Simulation summary

rev-vdW-DF2 with HSE06 band edges gives a Si-for-Ga substitution in gallium phosphide (GaP) (chemical potentials referenced to the elemental phases) (remark: not checked against measurements) a formation energy with Fermi level in mid gap of 0.87 eV and a most stable charge with Fermi level in mid gap of 1 e.